Computed values

Within r2SCAN meta-GGA, hexagonal ScF$_{3}$ (space group #191) is found to have a Sc 3d orbital occupancy per atom of 1.0, a band center ε_3d − E$_{VBM}$ of occupied Sc states of -2.01 eV, a F 2p orbital occupancy per atom of 5.6 and a band center ε_2p − E$_{VBM}$ of occupied F states of -1.26 eV.